First-principles data

DFT (r2SCAN) run on Ru-containing Σ = 17 (530)[001] symmetrical tilt boundary in BCC Mo, solute coverage of 1.15 nm⁻² (remark: this method missed its lab check) finished: segregation energy from its most stable site in bulk Mo (negative if bound) (most stable site) = -1.11 eV